Computed values

At the DFT (PBEsol) level, HfCo2Au in P4/mmm shows a bulk modulus of 208 GPa. According to PET-OMat-S (machine-learned potential), Cu1 Ni2 Ru1 in P-6m2, #187 has a bulk modulus of 193 GPa. At the SevenNet-0 (machine-learned potential) level, Al8 Ni1 Pt3 in Pm-3m, #221 shows a bulk modulus of 110 GPa. At the PET-MAD-S 1.6 (machine-learned potential) level, C5 Si2 Ta2 Zr1 in P3m1, #156 shows a bulk modulus of 195 GPa.